Computed values

| Formula | Symmetry | Case | Theory | Remark | Result |
|---|---|---|---|---|---|
| Al₅CoRu₄ | P4/mmm, no. 123 | - | PBEsol | without LO-TO splitting | top zone-centre optical mode 387 1/cm |
| La₄CSeS₂ | P2/m, no. 10 | on the lattice of Y4CSeS2 | HISS | - | mean density of states in a window of roughly ±0.2 eV centred on EF 0.224 states/eV per atom |